Calculated properties

HfTiP (P-62m, no. 189), -0.5% [11-20] uniaxial strain by PBEsol+SOC => density of electronic states g(E) within roughly 0.2 eV on either side of the Fermi level 0.879 states/eV per atom
YFeB (P4/nmm, no. 129), at p = 8 GPa by r2SCAN+SOC => density of electronic states g(E) within roughly 0.2 eV on either side of the Fermi level 0.681 states/eV per atom, largest atomic spin magnetic moment 1.235 Bohr magnetons, maximum absolute site-resolved orbital moment m_orb 0.027 Bohr magnetons
TiV3In2Ge2 (P3m1, no. 156) by r²SCAN => density of electronic states g(E) within roughly 0.2 eV on either side of the Fermi level 0.868 states/eV per atom
Ti3Ta2AlC2 (P3m1, no. 156) by LDA => density of electronic states g(E) within roughly 0.2 eV on either side of the Fermi level 0.685 states/eV per atom
TaPCl (Cm, no. 8), under biaxial strain of +1% in the (001) plane by LDA => density of electronic states g(E) within roughly 0.2 eV on either side of the Fermi level 0.296 states/eV per atom
HfZr2Se3Te3 (P3m1, no. 156) by r2SCAN+rVV10 => density of electronic states g(E) within roughly 0.2 eV on either side of the Fermi level 0.179 states/eV per atom
Hf2Mn2Zn (Immm, no. 71) by PBEsol => density of electronic states g(E) within roughly 0.2 eV on either side of the Fermi level 1.098 states/eV per atom
Zr3NbTi2Ge4 (Amm2), +1.6% biaxial strain in the (100) plane, other dimensions held by r²SCAN => density of electronic states g(E) within roughly 0.2 eV on either side of the Fermi level 0.746 states/eV per atom, strain energy 8.950 meV/atom, ⟨σ∥⟩ (tension positive) 5.019 GPa
YNi2P2 (Fddd, no. 70), in the unit cell of YNi2B2 by PBEsol => density of electronic states g(E) within roughly 0.2 eV on either side of the Fermi level 0.386 states/eV per atom
Ti2CoSb (P2_1/m, no. 11) by PBEsol+SOC => density of electronic states g(E) within roughly 0.2 eV on either side of the Fermi level 0.824 states/eV per atom
Pb2Cd3SeTe4 (I4mm, no. 107), in the unit cell of Pb2Zn3SeTe4 by r²SCAN => density of electronic states g(E) within roughly 0.2 eV on either side of the Fermi level 0.160 states/eV per atom
Mg4IrPtAl2 (P-6m2, no. 187), at p = 4 GPa by LDA => density of electronic states g(E) within roughly 0.2 eV on either side of the Fermi level 0.439 states/eV per atom
CrV2MoO6 (R3, no. 146), under biaxial strain of -2.4% in the (0001) plane, other dimensions fixed by r²SCAN (remark: doubtful) => density of electronic states g(E) within roughly 0.2 eV on either side of the Fermi level 0.635 states/eV per atom, degree of spin polarisation around EF -16.50 %, largest atomic spin magnetic moment 2.542 Bohr magnetons
HfFePtSi2 (I-4m2, no. 119), in the unit cell of HfFeNiSi2 by PBEsol => density of electronic states g(E) within roughly 0.2 eV on either side of the Fermi level 0.396 states/eV per atom, Hill-averaged shear modulus GH 125.6 GPa, aggregate Young's modulus Y (VRH) 330.9 GPa, C11 417.5 GPa, C12 252.9 GPa, C13 219.4 GPa
Os4Pd5 (I4/mmm, no. 139) by r2SCAN+rVV10 => density of electronic states g(E) within roughly 0.2 eV on either side of the Fermi level 1.041 states/eV per atom
O (I4/mmm) by BEEF-vdW => density of electronic states g(E) within roughly 0.2 eV on either side of the Fermi level 0.498 states/eV per atom, average electron speed at the Fermi level 4.519 10⁵ m/s